DFT results

Compound, Space group, System, Theory, Electronic DOS in a window of about ±0.2 eV centered on the Fermi energy [states/eV per atom]
Sc7Ge2Te2(010) surface, Imm2, 13.7 Å thick film, DFT-HSE06, 0.631
HfTaS2Se2, C2/m, "isolated sheet, thickness of 4 layers", HSE06+D3(BJ), 0.332